Simulation summary

Within r²SCAN, PbTiO3 (space group Amm2) is found to have a hole conductivity effective mass (directional harmonic mean) of 0.495 mₑ.

Mg2CdHgTe4 (space group Cm) (under biaxial strain of -1.5% in the (001) plane) was studied in RPBE, where its hole conductivity effective mass (directional harmonic mean) equals 0.272 mₑ, its strain energy equals 2.191 meV atom⁻¹ and its average in-plane stress (tensile positive) equals -0.650 GPa.

W2S3Te (space group Pmn2_1) was studied in LDA, where its hole conductivity effective mass (directional harmonic mean) equals 1.520 mₑ.

HgBe2SeTe2 (space group Imm2) was studied in GGA-PBEsol, where its hole conductivity effective mass (directional harmonic mean) equals 0.219 mₑ.